With PBE, we obtain for Zr substituting for Hf (site 4 of 5) in Hf5NbCN5 (P3m1) (1 in 15) a substitution energy E_sub of 0.01 eV.
With MACE-MPA-0+D3(BJ) (machine-learned potential), we obtain for a substitutional Ga impurity at the Al site (GaAl) (site 1 of 5) in Al5InP6 (P1) (sublattice concentration 1/10) a substitution energy E_sub of 0.39 eV.